{"formula": "alpha-Al2O3", "sg": "R-3c", "case": "vacancy of Al, charge +2, spin 3/2, about C1 symmetry, nucleus: O with 4 Al at 1.86 to 1.98 Å, 2.3 Å from the atom with the most spin", "xc": "HSE06", "remark": "a lower, rearranged state exists; the state is in doubt", "isotropic part of the ¹⁷O hyperfine tensor [MHz]": -9.24, "oxygen-17 anisotropic hyperfine constant b, defined by A∥ = a + 2b [MHz]": -7.25, "e²qQ/h for ¹⁷O [MHz]": 3.03, "η": 0.65, "spin-up minus spin-down electron count in the atom's Voronoi cell [electrons]": 0.123, "PAW-sphere s spin population of the atom [electrons]": 0.004}
{"formula": "adatom of tungsten on (321)-oriented b.c.c. tungsten", "case": "unreconstructed", "xc": "PBEsol + transition-state theory with r²SCAN vibrations", "remark": "the same calculation in r2SCAN missed its lab check", "log10 of the defect diffusion coefficient along [1̄11] in cm²/s at 300 °C": -10.6, "log10(δD_s / cm³ s⁻¹) at 100 °C along [1̄11]": -33.3, "log10(δD_s / cm³ s⁻¹) at 300 °C along [1̄11]": -25.1, "log10(δD_s / cm³ s⁻¹) at 400 °C along [1̄11]": -22.9}
{"formula": "gaseous Mo(NtBu)F2", "case": "name: (tert-butylimido)difluoromolybdenum", "xc": "ωB97M-V//ωB97X-D3(BJ)", "ground state multiplicity M": 3}
{"formula": "interstitial H in amorphous In-Ga-Zn oxide (In:Ga:Zn = 3:1:1)", "case": "mean over sites", "xc": "HSE06", "remark": "a learned potential made the glass; not checked against measurements; the RPA puts such levels lower in energy", "(+1/-1) CTL below the CBM (hydridic H only at charge -1) [eV]": -1.15}
{"formula": "HZO (HfZrO₄)", "sg": "Pc", "case": "vacancy–Ga complex (V_O–Ga_Hf), ferroelectric orthorhombic phase with alternating (001) planes of Hf and Zr, q = +1, at the O site neighboring 2 Hf at 2.04–2.14 Å and 1 Zr at 2.17 Å", "xc": "r2SCAN", "remark": "such values missed their lab check", "initial-state O 1s core-level shift ΔE_B with respect to the perfect crystal for the atom at 3.1 Å from the defect centre [eV]": -0.18, "initial-state O 1s core-level shift ΔE_B with respect to the perfect crystal for the atom at 3.2 Å from the defect centre [eV]": 0.31, "O 1s binding energy shift from the defect-free crystal in the initial-state approximation, for one atom 3.4 Å from the defect centre (lower value of 2 site types at this distance) [eV]": 0.13, "O 1s BE(defective) − BE(pristine), initial state only, single atom, higher-valued of 2 kinds of site at 3.4 Å from the defect centre [eV]": 0.21, "initial-state O 1s core-level shift ΔE_B with respect to the perfect crystal for the atom at 3.5 Å from the defect centre [eV]": 0.57, "initial-state O 1s core-level shift ΔE_B with respect to the perfect crystal for the atom at 3.7 Å from the defect centre [eV]": 0.15}
{"formula": "one Ti atom on free-standing monolayer 1H-MoSe2 with a vacancy of one Mo and three of its Se neighbours (cut from the upper face)", "case": "where it lands from below", "xc": "r²SCAN+rVV10", "net atomic charge of Ti from Bader analysis [e]": 1.38, "atomic moment of titanium by Hirshfeld analysis [μB]": 0.00, "total spin moment of the cell [μB]": 0, "shortest Ti–Se distance d_min [angstrom]": 2.47, "shortest Ti–Mo distance d_min [angstrom]": 2.77}
{"formula": "α-quartz SiO₂(0001) with a geminal silanol density of 9.7 nm⁻²", "case": "etch step (*O)2SiF(OH) + HF(g) → (*O)2SiF2 + H2O(g) (HF replacing OH), 1.44 nm² slab model", "xc": "transition-state theory on HSE06-D3(BJ)//r²SCAN+rVV10 with a ωB97M-V cluster correction", "remark": "r2SCAN+rVV10 missed its lab check on barriers", "log₁₀[r(1 Torr, 25 °C)/s⁻¹] for reaction from the gas phase (r per free site)": -7.4, "log₁₀[r(1 Torr, 250 °C)/s⁻¹] for reaction from the gas phase (r per free site)": -3.4, "log₁₀[r(1 Torr, 600 °C)/s⁻¹] for reaction from the gas phase (r per free site)": -1.2, "log10(k/s⁻¹) for barrier crossing from the adsorbed state at 25 °C": -4.9, "log10(k/s⁻¹) for barrier crossing from the adsorbed state at 250 °C": 2.4, "log10(k/s⁻¹) for barrier crossing from the adsorbed state at 600 °C": 6.2}
{"formula": "gaseous CrO2I2", "case": "name: diiododioxochromium", "xc": "PBE0-D3(BJ)//ωB97X-D3(BJ)", "remark": "not checked against measurements; the double hybrid and the other functionals disagree", "first vertical ionization energy [eV]": 9.59, "AIE (cation rearranges) [eV]": 9.58, "electron affinity (adiabatic) [eV]": 4.01}